| Crystal | Space group | Theory | Remark | Theoretical band gap [eV] | experiment |
|---|---|---|---|---|---|
| Mg16CdAl12 | I-43m | r2SCAN | - | 0.00 | - |
| cadmium(II) selenide | P6<sub>3</sub>mc, hexagonal | DD-r2SCANH with spin-orbit coupling | - | 1.73 | CdSe (phase not stated): band gap 1.83 eV (single crystal, 80 K, direct) |
| Cu<sub>3</sub>Ga<sub>3</sub>SiSe<sub>8</sub> | P-4, tetragonal | HSE06 | - | 1.98 | - |
| BaCdO2 | Pnma | HSE06 | - | 2.29 | - |
| Rh<sub>2</sub>InAs | P2<sub>1</sub>, monoclinic | r2SCAN+rVV10 | - | 0.00 | - |
| LiHgPO4 | P-421m | r2SCANh | - | 3.42 | - |
| V<sub>3</sub>GaC<sub>2</sub> | P6<sub>3</sub>/mmc, hexagonal | r2SCAN | - | 0.00 | - |
| RbHg<sub>2</sub>Br<sub>5</sub> | P2<sub>1</sub>/m, monoclinic | G0W0 with spin-orbit coupling | - | 3.87 | - |
| ZnIn<sub>2</sub>SnP<sub>4</sub> | I-42m, tetragonal | DD-RSH-CAM with spin-orbit coupling | - | 1.49 | - |
| BaAlBO4 | Cm | HSE06 | - | 6.06 | - |
| Sc<sub>3</sub>Cu<sub>4</sub>Ge<sub>4</sub> | Immm, orthorhombic | PBEsol | - | 0.00 | - |
| Cu2GaTe3 | Cc | HSE06 | - | 0.00 | - |
| Ta<sub>6</sub>Fe<sub>7</sub> | R-3m, rhombohedral | r2SCAN | - | 0.00 | - |
| Bi<sub>3</sub>ScSe<sub>6</sub> | P2<sub>1</sub>/m, monoclinic | r2SCAN+rVV10 | - | 0.91 | - |
| Hf<sub>2</sub>CuGe<sub>4</sub> | Cmcm, orthorhombic | PBEsol | - | 0.00 | - |
| KNa2ErI6 | C2 | HSE06 | 4f levels left out | 4.36 | - |
| mullite-type Bi<sub>2</sub>Fe<sub>4</sub>O<sub>9</sub> | - | HSE06 | - | 3.59 | optical gap 2.13 eV (mullite-type, powder, direct transition, calcined above 873 K, diffuse reflectance) |
| Ba<sub>3</sub>OsN<sub>3</sub> | P6<sub>3</sub>/m, hexagonal | r2SCAN | - | 0.39 | - |
| Sb<sub>4</sub>As<sub>3</sub> | R-3m, rhombohedral | r2SCAN+rVV10 | - | 0.00 | - |
| Tl<sub>2</sub>BeGeTe<sub>4</sub> | I-42m, tetragonal | HSE06 | - | 0.79 | - |
| Y3RhO6 | R-3 | HSE06 | - | 3.87 | - |
| magnesium metaborate | C2/c, monoclinic | HSE06 | - | 8.81 | - |
| Ag2CuSbO4 | P1 | HSE06 | - | 0.67 | - |
| Sr<sub>4</sub>Ta<sub>2</sub>O<sub>9</sub> | P-3c1, trigonal | G0W0 with spin-orbit coupling | - | 6.32 | Sr4Ta2O9 (cubic): band gap 4.81 eV (powder) |
| protactinium mononitride | Fm-3m, cubic | r2SCAN | - | 0.00 | - |
| Cu<sub>2</sub>HgGeTe<sub>2</sub>Se<sub>2</sub> | C2, monoclinic | HSE06 | - | 0.44 | - |
| rhombohedral C60 polymer (carbon) | - | GW (G0W0 from r2SCAN) | - | 1.72 | C (phase not stated): band gap 5.5 eV (293 K, insulating carbon) |
| InGa<sub>3</sub>Se<sub>4</sub> | P6<sub>3</sub>mc, hexagonal | r2SCAN | - | 1.29 | - |
| Ga<sub>7</sub>Te<sub>10</sub> | R32, rhombohedral | r2SCAN | - | 1.18 | - |
| Be2Ge2AsP3 | C2 | DD-r2SCANH with spin-orbit coupling | - | 1.46 | - |
| ScAl<sub>2</sub>CON | R-3m, rhombohedral | GW (G0W0 from r2SCAN) | - | 1.43 | - |
| NaBiGeTe<sub>3</sub> | P3m1, trigonal | HSE06 | - | 1.36 | - |